Computed values

ordered ZnS0.5Se0.5 (P-4m2, No. 115), +2% biaxial strain in the (001) plane by PBEsol → E_strain 4.302 meV atom⁻¹, average of the two in-plane principal stresses (tension taken as positive) 1.655 GPa